- Ge0.875Sn0.125/Si0.34375Ge0.5625Sn0.09375 on Ge(001): HSE06 with spin–orbit coupling CBO (Si0.34375Ge0.5625Sn0.09375 relative to Ge0.875Sn0.125) 0.0669 eV, VBO (Ge0.875Sn0.125 relative to Si0.34375Ge0.5625Sn0.09375) 0.393 eV, calculated bandgap of Si0.34375Ge0.5625Sn0.09375 0.843 eV